{"compound": "AlVO4 (aluminum vanadate)", "space_group": "C2/m, #12", "method": "r2SCAN", "formation energy [eV/atom]": -2.85}
{"compound": "KLiAl2Sb2", "space_group": "P-6m2, #187", "method": "r2SCAN+rVV10", "formation energy [eV/atom]": -0.40}
{"compound": "LiMgNiSi", "space_group": "F-43m, #216", "method": "r2SCAN", "formation energy [eV/atom]": -0.33}
{"compound": "BaZnPo2", "space_group": "I4/mcm, #140", "method": "r2SCAN+rVV10", "formation energy [eV/atom]": -1.02}
{"compound": "Ba2Mg3Cd", "space_group": "R-3m, #166", "method": "r2SCAN+rVV10", "formation energy [eV/atom]": -0.15}
{"compound": "K2VMo5S6", "space_group": "Pm, #6", "method": "r2SCAN+rVV10", "formation energy [eV/atom]": -0.95}
{"compound": "Rb3BP2", "space_group": "Immm, #71", "method": "r2SCAN+rVV10", "formation energy [eV/atom]": -0.52}
{"compound": "HfBe2", "space_group": "P6/mmm", "method": "r2SCAN+rVV10", "formation energy [eV/atom]": -0.19}